Cu₃PO₄F₃ (space group R3)
functional: r2SCAN
conduction-band effective mass parallel to the ab plane: 5.3 m_0
electron effective mass along c: 7.2 m_0

BaSiH₆ (space group R3̄m)
functional: r2SCAN
conduction-band effective mass parallel to the ab plane: 0.66 m_0
electron effective mass along c: 0.27 m_0

MnGe₂I₆ (space group P3̄1m)
functional: r2SCAN+U+rVV10
conduction-band effective mass parallel to the ab plane: 0.41 m_0
electron effective mass along c: 0.76 m_0

KPrF₄ (potassium praseodymium fluoride) (space group Pnma)
functional: r2SCAN
electron effective mass along the a axis: 1.1 m_0
electron m* (∥ b): 1.2 m_0
electron effective mass along c: 5.9 m_0